DFT results

We ran r2SCAN+rVV10 on SiTe [No. 8] and found that its tellurium electric field gradient (V_zz) is -58.4 ×10²¹ V/m² and its EFG asymmetry parameter η at the Te site is 0.11.

We ran r2SCAN on Sc5Si3 [No. 140] and found that its total magnetic moment per atom is 0.1 μB per atom.

When CsK2Pt3P2 [No. 166] is calculated with r2SCAN+rVV10, the volume is 24 Å³/atom.

We ran GW (G₀W₀@HSE06) on CoMnS2 [No. 115] and found that its theoretical VBM–CBM gap is 1.6 eV.